Relaxed structures from a DFT study of Mg on Zn's site at the S core of the 30° Shockley partial in ZnS (F-43m)

They can include metastable forms and reference structures, such as a clean host or a free molecule. Learned potentials proposed many of the starting structures, and made any amorphous part.

The defect in the dipole's cell (MgS288Zn287, charge -2), relaxed in r2SCAN:
576
Lattice="20.4859 -18.6917 0.9476 19.2474 18.6917 -1.1336 0 0 15.2456" pbc="T T T"
Zn 12.67 9.676 -0.453
Zn 25.906 9.759 -0.522
S 25.896 12.073 -0.478
S 21.555 5.835 -0.372
Zn 17.111 6.581 -0.368
Zn 23.745 6.626 -0.44
S 17.099 8.923 -0.395
S 23.714 8.953 -0.441
Zn 19.301 9.71 -0.392
S 12.697 12.024 -0.441
S 19.31 12.045 -0.364
Zn 14.908 12.8 -0.371
Zn 21.514 12.843 -0.393
S 21.541 15.174 -0.32
Zn 17.176 15.938 -0.275
Zn 12.966 0.333 -0.081
S 15.394 -3.517 0.148
Zn 17.566 -2.726 0.073
Zn 24.218 -2.72 0.08
S 28.757 -3.43 0.189
Zn 28.745 -5.798 0.292
Zn 11.008 -2.714 0.319
S 13.267 -6.649 0.351
Zn 8.858 -5.848 0.564
Zn 30.994 -2.768 0.558
S 35.448 -3.551 0.661
S 8.836 -3.549 0.653
Zn 4.502 -2.705 0.761
S 37.804 -0.415 0.799
S 4.543 -0.374 0.899
S 31.21 -0.41 0.896
Zn 2.391 0.417 0.949
Zn 35.636 0.384 0.86
Zn 9.084 0.293 1.008
S 35.76 2.716 1.016
Zn 4.831 3.521 1.113
Zn 31.469 3.587 1.132
S 9.323 2.663 1.249
S 31.445 5.892 1.198
Zn 29.258 0.626 1.253
S 29.256 2.871 1.347
Zn 7.124 6.602 1.267
S 11.561 5.759 1.415
Zn 27.024 6.685 1.355
S 27.01 8.996 1.377
Zn 24.809 12.868 1.437
Zn 11.57 3.372 1.469
Zn 24.897 3.535 1.518
S 18.24 5.823 1.543
S 24.849 5.86 1.471
Zn 13.767 6.542 1.495
Zn 20.433 6.607 1.529
S 13.778 8.898 1.461
S 20.411 8.94 1.512
Zn 15.984 9.681 1.511
Zn 22.608 9.735 1.468
S 16.008 12.025 1.535
S 22.608 12.062 1.503
Zn 18.215 12.816 1.549
S 16.115 2.707 1.598
S 22.732 2.725 1.614
Zn 18.302 3.485 1.617
S 18.261 15.153 1.625
Zn 20.469 15.96 1.6
S 14.13 -0.409 1.837
S 20.728 -0.395 1.802
S 27.318 -0.382 1.755
Zn 16.287 0.372 1.784
Zn 22.901 0.398 1.767
S 23.08 -15.938 2.045
S 18.692 -3.505 1.986
S 25.364 -3.48 2.017
Zn 14.252 -2.729 2.039
Zn 20.879 -2.725 1.964
Zn 18.71 -15.173 2.083
S 18.771 -12.839 2.141
S 25.377 -12.824 2.13
Zn 20.976 -12.05 2.112
S 20.995 -9.713 2.121
Zn 23.201 -8.936 2.126
S 16.561 -6.618 2.138
S 23.194 -6.595 2.082
Zn 18.75 -5.833 2.079
Zn 25.402 -5.827 2.117
Zn 27.581 -2.729 2.057
Zn 14.404 -12.049 2.223
S 27.625 -9.73 2.195
Zn 16.586 -8.941 2.167
S 29.851 -6.605 2.223
S 12.104 -3.558 2.205
S 14.394 -9.733 2.253
Zn 29.841 -8.969 2.28
Zn 12.152 -5.853 2.255
Zn 9.972 -8.941 2.401
Zn 32.076 -5.876 2.402
S 9.956 -6.634 2.452
S 32.115 -3.524 2.478
S 5.573 -3.506 2.649
Zn 34.349 -2.766 2.565
Zn 7.785 -2.698 2.582
S 34.492 -0.421 2.742
Zn 38.882 0.397 2.715
S 7.818 -0.396 2.812
Zn 5.692 0.406 2.791
Zn 32.344 0.421 2.814
S 1.315 -0.393 2.852
Zn 34.69 3.515 2.928
S 5.929 2.747 3.019
S 32.483 2.737 3.036
Zn 8.201 3.433 3.138
Zn 30.345 6.664 3.119
S 8.223 5.805 3.178
Zn 28.124 3.622 3.258
S 28.137 5.921 3.25
Zn 10.448 6.548 3.305
S 10.456 8.917 3.252
Zn 25.901 9.768 3.288
S 25.894 12.079 3.332
S 12.765 2.669 3.413
S 25.998 2.75 3.437
S 14.911 5.801 3.411
S 21.547 5.838 3.438
Zn 17.111 6.578 3.446
Zn 23.733 6.636 3.375
S 17.101 8.92 3.419
S 23.71 8.961 3.37
Zn 12.668 9.682 3.357
Zn 19.303 9.708 3.422
S 12.691 12.034 3.366
S 19.315 12.043 3.45
Zn 14.906 12.803 3.44
Zn 21.519 12.843 3.42
S 19.431 2.717 3.534
Zn 14.956 3.453 3.487
Zn 21.61 3.508 3.507
S 21.552 15.173 3.493
Zn 17.172 15.939 3.536
Zn 26.159 0.439 3.625
S 10.918 -0.531 3.659
S 17.421 -0.402 3.702
S 24.014 -0.395 3.689
Zn 19.587 0.386 3.681
Zn 12.985 0.326 3.763
S 15.382 -3.517 3.948
S 22.011 -3.498 3.884
Zn 17.555 -2.728 3.878
Zn 24.21 -2.728 3.904
S 19.786 -15.959 3.985
Zn 21.998 -15.163 3.959
S 22.067 -12.824 4.017
Zn 24.284 -12.051 4.035
S 24.308 -9.705 4.038
Zn 19.886 -8.942 4.027
S 19.868 -6.61 3.988
S 26.529 -6.588 4.039
Zn 15.438 -5.836 4.042
Zn 22.067 -5.833 3.98
S 28.753 -3.44 4.016
S 15.48 -12.85 4.122
Zn 17.679 -12.058 4.053
S 17.687 -9.728 4.068
Zn 26.525 -8.943 4.093
Zn 28.744 -5.812 4.113
Zn 13.283 -8.956 4.165
S 13.26 -6.647 4.152
Zn 11.029 -2.726 4.168
S 11.079 -9.717 4.294
Zn 8.856 -5.841 4.375
Zn 30.99 -2.76 4.382
S 8.84 -3.543 4.461
S 35.441 -3.546 4.469
Zn 4.515 -2.707 4.573
S 37.772 -0.411 4.604
S 4.582 -0.375 4.697
S 31.183 -0.402 4.692
Zn 35.596 0.382 4.661
Zn 9.154 0.296 4.821
Zn 2.424 0.413 4.759
S 35.748 2.714 4.826
Zn 4.839 3.516 4.928
Zn 31.46 3.582 4.967
S 31.441 5.889 5.013
S 9.332 2.669 5.055
Zn 7.128 6.592 5.078
Zn 29.248 0.627 5.184
S 29.243 2.874 5.155
S 11.564 5.761 5.228
Zn 27.018 6.689 5.163
S 27.008 8.998 5.181
Zn 11.578 3.374 5.281
Zn 24.881 3.541 5.341
S 24.844 5.863 5.275
Zn 13.768 6.546 5.306
Zn 20.437 6.605 5.348
S 13.778 8.903 5.269
S 20.413 8.939 5.326
Zn 15.984 9.685 5.322
Zn 22.61 9.734 5.286
S 16.008 12.029 5.344
S 22.611 12.061 5.318
Zn 24.813 12.868 5.253
S 16.121 2.706 5.411
S 22.719 2.724 5.416
Zn 18.308 3.484 5.436
S 18.243 5.821 5.357
Zn 18.215 12.819 5.359
S 18.263 15.156 5.432
Zn 20.474 15.962 5.409
S 27.291 -0.391 5.547
S 20.7 -0.402 5.595
Zn 16.312 0.372 5.606
Zn 22.862 0.397 5.564
S 14.164 -0.415 5.665
S 18.683 -3.51 5.79
S 25.355 -3.484 5.834
Zn 20.869 -2.73 5.775
S 23.089 -15.942 5.859
Zn 18.701 -15.175 5.897
S 25.38 -12.829 5.941
Zn 20.971 -12.053 5.926
S 20.99 -9.716 5.934
Zn 23.198 -8.939 5.941
S 16.556 -6.622 5.944
S 23.189 -6.599 5.895
Zn 18.744 -5.836 5.889
Zn 25.397 -5.83 5.936
Zn 14.261 -2.734 5.856
Zn 27.572 -2.735 5.894
S 18.765 -12.841 5.954
Zn 14.399 -12.053 6.039
S 27.626 -9.739 6.006
Zn 16.582 -8.945 5.977
S 29.851 -6.613 6.037
S 12.123 -3.582 6.036
S 14.39 -9.738 6.059
Zn 29.841 -8.975 6.094
Zn 12.157 -5.872 6.071
Zn 9.971 -8.942 6.216
Zn 32.071 -5.867 6.215
S 9.955 -6.635 6.262
S 32.106 -3.52 6.293
Zn 34.337 -2.761 6.377
Zn 7.795 -2.695 6.392
S 5.581 -3.507 6.463
S 34.48 -0.421 6.545
Zn 38.88 0.393 6.515
S 7.842 -0.393 6.601
Zn 5.715 0.402 6.603
S 1.323 -0.391 6.654
Zn 32.318 0.398 6.678
Zn 34.67 3.51 6.743
S 5.939 2.744 6.832
S 32.475 2.73 6.854
Zn 30.337 6.657 6.943
Zn 8.213 3.426 6.952
S 8.226 5.801 6.991
Zn 28.114 3.633 7.089
S 28.123 5.937 7.051
Zn 10.45 6.548 7.119
S 10.456 8.917 7.066
Zn 25.906 9.76 7.104
S 25.898 12.074 7.146
S 12.771 2.666 7.224
S 25.981 2.748 7.231
S 14.913 5.802 7.222
Zn 23.745 6.627 7.199
S 17.102 8.922 7.23
S 23.715 8.954 7.184
Zn 12.667 9.683 7.167
Zn 19.303 9.71 7.234
S 12.691 12.034 7.173
Zn 14.903 12.808 7.249
Zn 21.52 12.845 7.232
Zn 14.96 3.452 7.298
Zn 21.63 3.501 7.334
S 21.557 5.833 7.253
Zn 17.113 6.58 7.258
S 19.315 12.046 7.26
S 21.555 15.176 7.304
Zn 17.168 15.941 7.343
Zn 26.098 0.429 7.405
S 19.447 2.717 7.351
S 10.93 -0.537 7.479
S 17.455 -0.402 7.517
S 23.948 -0.401 7.475
Zn 19.621 0.386 7.507
Zn 12.996 0.321 7.574
S 21.996 -3.504 7.693
Zn 17.565 -2.729 7.692
Zn 24.197 -2.724 7.722
S 19.785 -15.962 7.794
Zn 21.999 -15.168 7.769
S 22.067 -12.829 7.828
Zn 24.285 -12.057 7.847
S 24.307 -9.712 7.849
Zn 19.879 -8.944 7.84
S 19.859 -6.612 7.799
S 26.529 -6.597 7.85
Zn 22.058 -5.836 7.793
S 15.396 -3.525 7.76
S 28.759 -3.447 7.823
S 15.475 -12.852 7.935
Zn 17.671 -12.059 7.866
S 17.681 -9.729 7.88
Zn 26.525 -8.949 7.903
Zn 15.442 -5.842 7.854
Zn 28.743 -5.804 7.924
Zn 13.285 -8.973 7.978
S 13.27 -6.667 7.962
Zn 11.038 -2.732 7.982
S 11.078 -9.72 8.106
Zn 8.859 -5.842 8.187
Zn 30.994 -2.682 8.199
S 8.846 -3.544 8.274
S 35.439 -3.544 8.276
Zn 4.521 -2.705 8.385
S 37.773 -0.411 8.405
S 4.598 -0.374 8.509
S 31.105 -0.371 8.488
Zn 35.592 0.377 8.464
Zn 2.435 0.41 8.566
S 35.744 2.711 8.634
Zn 9.171 0.279 8.658
Zn 4.846 3.511 8.741
Zn 31.39 3.553 8.782
S 31.44 5.877 8.825
S 9.34 2.662 8.871
S 29.207 2.859 8.922
Zn 7.13 6.59 8.89
S 11.566 5.758 9.04
Zn 27.032 6.674 8.988
S 27.011 8.989 8.997
Zn 11.585 3.369 9.094
S 24.857 5.845 9.095
Zn 13.769 6.546 9.116
S 13.778 8.902 9.078
S 20.415 8.94 9.137
Zn 15.983 9.687 9.132
Zn 22.613 9.734 9.097
S 22.612 12.062 9.129
Zn 24.814 12.867 9.064
S 16.131 2.71 9.222
S 22.746 2.719 9.242
Zn 18.317 3.488 9.246
Zn 24.927 3.512 9.179
S 18.247 5.825 9.168
Zn 20.442 6.606 9.158
S 16.006 12.03 9.154
Zn 18.213 12.821 9.169
S 18.258 15.157 9.24
Zn 20.468 15.962 9.216
S 27.152 -0.436 9.251
S 20.729 -0.396 9.429
Zn 16.346 0.377 9.41
Zn 22.91 0.388 9.412
S 14.209 -0.421 9.455
S 18.687 -3.506 9.608
S 25.334 -3.511 9.64
Zn 20.874 -2.726 9.59
S 23.094 -15.944 9.669
Zn 18.693 -15.178 9.705
Zn 20.967 -12.056 9.735
S 20.986 -9.72 9.744
Zn 23.193 -8.946 9.75
S 23.179 -6.609 9.704
Zn 18.744 -5.834 9.703
Zn 25.387 -5.842 9.743
Zn 14.272 -2.738 9.662
Zn 27.542 -2.699 9.663
Zn 29.207 0.608 9.68
S 18.763 -12.844 9.763
S 25.382 -12.832 9.753
S 27.627 -9.74 9.817
Zn 16.579 -8.945 9.792
S 16.556 -6.622 9.761
S 29.849 -6.608 9.849
S 12.145 -3.614 9.831
Zn 14.39 -12.06 9.854
S 14.39 -9.741 9.878
Zn 29.838 -8.968 9.905
Zn 12.165 -5.898 9.877
Zn 9.97 -8.945 10.029
Zn 32.071 -5.863 10.02
S 9.955 -6.637 10.076
S 32.114 -3.524 10.093
Zn 7.797 -2.691 10.201
Zn 34.337 -2.747 10.185
S 5.583 -3.508 10.276
S 34.483 -0.414 10.348
Zn 38.875 0.393 10.317
Zn 32.262 0.349 10.438
Zn 5.749 0.39 10.418
S 1.317 -0.391 10.454
S 7.875 -0.403 10.45
Zn 34.645 3.496 10.547
S 5.947 2.739 10.646
S 32.46 2.703 10.656
Zn 30.341 6.657 10.745
Zn 8.222 3.417 10.768
S 8.229 5.798 10.802
Zn 28.205 3.598 10.896
S 28.138 5.922 10.879
Zn 10.449 6.552 10.925
S 10.456 8.92 10.875
Zn 25.91 9.76 10.913
S 12.78 2.663 11.037
S 14.917 5.805 11.031
Zn 23.751 6.625 11.003
S 17.102 8.924 11.039
S 23.718 8.953 10.995
Zn 12.669 9.683 10.975
Zn 19.303 9.711 11.043
S 12.692 12.032 10.982
S 25.901 12.075 10.957
Zn 21.516 12.844 11.041
S 26.045 2.72 11.064
Zn 14.963 3.456 11.106
Zn 21.634 3.501 11.14
S 21.559 5.834 11.064
Zn 17.115 6.583 11.066
S 19.312 12.046 11.07
Zn 14.902 12.81 11.059
S 21.546 15.175 11.112
S 11.018 -0.573 11.191
Zn 26.246 0.37 11.246
S 19.449 2.719 11.163
Zn 17.167 15.943 11.153
S 17.45 -0.397 11.343
S 24.03 -0.39 11.328
Zn 19.619 0.388 11.323
Zn 13.053 0.31 11.355
S 22.005 -3.499 11.508
Zn 17.566 -2.725 11.507
Zn 24.206 -2.716 11.524
S 19.784 -15.961 11.601
Zn 21.997 -15.167 11.575
S 22.067 -12.827 11.636
S 19.864 -6.61 11.612
Zn 22.063 -5.832 11.603
S 15.396 -3.518 11.58
S 28.763 -3.413 11.619
S 15.476 -12.861 11.745
Zn 17.669 -12.063 11.676
Zn 24.285 -12.053 11.654
S 17.684 -9.731 11.692
S 24.309 -9.708 11.659
Zn 19.881 -8.943 11.65
Zn 26.528 -8.941 11.712
S 26.534 -6.589 11.658
Zn 15.442 -5.837 11.669
Zn 28.742 -5.774 11.728
Zn 13.286 -8.965 11.794
S 13.268 -6.656 11.787
Zn 11.068 -2.749 11.756
S 11.082 -9.718 11.918
Zn 8.861 -5.831 12
Zn 31.019 -2.729 12.011
Zn 29.304 0.608 12.007
S 8.853 -3.53 12.094
S 35.439 -3.542 12.086
Zn 4.508 -2.706 12.189
S 37.777 -0.409 12.215
S 4.576 -0.374 12.304
Zn 35.59 0.373 12.261
S 31.36 -0.461 12.434
Zn 2.416 0.413 12.366
S 35.745 2.71 12.438
Zn 4.84 3.517 12.543
Zn 31.429 3.564 12.576
S 31.454 5.886 12.634
Mg 9.356 0.207 12.669
S 9.358 2.703 12.705
Zn 7.128 6.596 12.694
S 29.264 2.852 12.819
S 11.574 5.781 12.849
Zn 27.034 6.677 12.787
S 27.013 8.992 12.81
Zn 11.595 3.405 12.897
Zn 24.931 3.513 12.945
S 24.859 5.847 12.904
Zn 13.778 6.556 12.925
S 13.781 8.909 12.89
S 20.411 8.938 12.947
Zn 15.986 9.69 12.942
Zn 22.609 9.728 12.904
S 22.603 12.055 12.939
Zn 24.804 12.853 12.872
S 16.124 2.71 13.034
S 18.244 5.824 12.978
Zn 20.439 6.604 12.965
S 16.006 12.032 12.964
Zn 18.213 12.822 12.98
Zn 20.467 15.965 13.028
S 22.75 2.723 13.051
Zn 18.312 3.487 13.054
S 18.258 15.159 13.052
S 20.733 -0.394 13.243
S 27.404 -0.338 13.206
Zn 16.324 0.378 13.235
Zn 22.911 0.392 13.205
S 14.176 -0.413 13.296
S 18.691 -3.504 13.422
S 25.37 -3.477 13.446
Zn 20.879 -2.724 13.4
S 23.088 -15.942 13.478
Zn 18.694 -15.178 13.51
Zn 20.971 -12.052 13.544
S 23.194 -6.595 13.515
Zn 18.749 -5.831 13.514
Zn 25.403 -5.817 13.547
Zn 14.273 -2.732 13.481
Zn 27.574 -2.643 13.467
S 18.767 -12.843 13.573
S 25.38 -12.828 13.561
S 20.993 -9.714 13.555
S 27.626 -9.736 13.627
Zn 16.585 -8.941 13.602
Zn 23.2 -8.935 13.559
S 16.561 -6.618 13.573
Zn 14.402 -12.053 13.659
S 14.396 -9.735 13.691
Zn 29.838 -8.967 13.712
S 29.849 -6.606 13.653
Zn 12.159 -5.87 13.699
S 12.129 -3.576 13.66
Zn 9.973 -8.942 13.835
Zn 32.078 -5.891 13.839
S 9.958 -6.633 13.885
S 32.13 -3.555 13.924
Zn 34.348 -2.763 14.003
Zn 7.753 -2.725 14.028
S 5.551 -3.524 14.085
Zn 38.873 0.394 14.128
S 34.561 -0.43 14.202
Zn 5.634 0.418 14.239
S 1.316 -0.388 14.267
S 7.719 -0.436 14.328
Zn 32.41 0.41 14.278
Zn 34.694 3.514 14.359
S 32.503 2.734 14.474
S 5.929 2.751 14.456
Zn 30.345 6.662 14.542
Zn 8.206 3.448 14.577
S 8.221 5.816 14.616
Zn 28.15 3.626 14.666
S 28.136 5.933 14.695
Zn 10.448 6.553 14.738
S 10.456 8.921 14.687
S 12.766 2.676 14.846
S 14.912 5.804 14.844
S 26.016 2.75 14.881
Zn 14.959 3.456 14.919
Zn 21.627 3.504 14.941
S 10.86 -0.493 15.024
Zn 26.188 0.422 15.009
S 19.443 2.719 14.972
S 24.028 -0.39 15.133
Zn 19.612 0.389 15.13
S 17.444 -0.399 15.155
S 22.015 -3.494 15.319
S 19.781 -15.96 15.411
Zn 21.994 -15.164 15.385
S 22.068 -12.825 15.447
S 19.87 -6.606 15.423
Zn 22.069 -5.829 15.412
Zn 17.682 -12.055 15.486
Zn 24.285 -12.051 15.465
S 17.69 -9.725 15.503
S 24.31 -9.705 15.47
Zn 19.888 -8.939 15.461
Zn 26.527 -8.94 15.522
S 26.532 -6.586 15.469
Zn 15.444 -5.836 15.481
S 15.487 -12.849 15.557
Zn 13.286 -8.959 15.602
S 11.082 -9.715 15.728
